TiSiNbGe<sub>3</sub> [C2, #5], neutral Ge monovacancy (next to 6 Ge, 2 Nb, 3 Si and 3 Ti), supercell size: 36 atoms by HSE06 -> density of states within about 0.4 eV of the Fermi energy 0.271 states/eV per atom
BaBi3 [C2/m] by PBEsol -> density of states within about 0.4 eV of the Fermi energy 0.355 states/eV per atom
ordered Cu<sub>3</sub>In<sub>0.5</sub>Ga<sub>0.5</sub> [P-6m2, #187], Li substituting for Cu (site 1 of 2), 1 of 36 replaced by r2SCAN -> density of states within about 0.4 eV of the Fermi energy 0.287 states/eV per atom
Mg<sub>4</sub>IrCu<sub>3</sub> [P4/mmm, #123], neutral Cu monovacancy (site 3 of 3), supercell size: 32 atoms by PBEsol -> density of states within about 0.4 eV of the Fermi energy 0.378 states/eV per atom